DFT results

[r2SCAN ΔSCF] α-Al2O3 (space group R-3c), La on Al's site next to Si on Al's site, charge -1, atom: O with 1 Si at 1.69 Å, 2 Al at 1.87 to 2.01 Å and 1 La at 2.42 Å, 1.7 Å from the defect (remark: such values missed their lab check): change in oxygen 1s binding energy from its perfect-crystal value = -0.02 eV, O 1s initial-state CLS vs. defect-free bulk = 0.26 eV, final-state relaxation contribution to the O 1s BE shift from the perfect-lattice value = -0.28 eV
[PBEsol ΔSCF on r2SCAN+rVV10 geometries] bare (-111) surface of monoclinic ZrO2, surface Zr atom (bonded to 6 O, and to N of the adsorbate; 1.2 Å below the adsorbate-free surface's top heavy atom) beside reacted Ta(NtBu)(NEt2)3 (split into C12H29N3Ta (on O and Zr) and C4H10N (on Zr)), adsorbed at an areal density of 0.56/nm² (remark: its lab check passed, but had no case like this; other products may be lower; less sure for a transition metal in a compound): Zr 3d5/2 core-level shift with respect to the substrate line = -0.52 eV